[r2SCAN+rVV10] LaAuTe2 [Pm]: mean net atomic charge of La from Bader analysis = 1.72 e, mean net atomic charge of Au from Bader analysis = -0.58 e, mean net atomic charge of Te from Bader analysis = -0.57 e